PBE run on TaNbC₂ (R3̄m, no. 166), (112̄0) surface plane, t_film = 9.5 Å finished: electronic density of states near the Fermi level (within about 0.2 eV) = 0.385 states/eV per atom